At the rev-vdW-DF2 level, the band of the bend of OH bonded to Si (mixed with the Si-O stretch of O bonded to Mo and Si; 2 modes per cell) at the reacting site before the step O-Mo(NMe2)3* → O-MoH(NMe2)2* + MeN=CH2 (earlier: Mo(NMe2)4 binds at O-H and loses NMe2 as HNMe2) on (101) surface of α-cristobalite SiO2 with 4.9 Q³ silanols/nm² (cell area 1.6 nm²) (remark: such values missed their lab check in r2SCAN+rVV10) shows an intensity-weighted average harmonic wavenumber of 1019 cm⁻¹.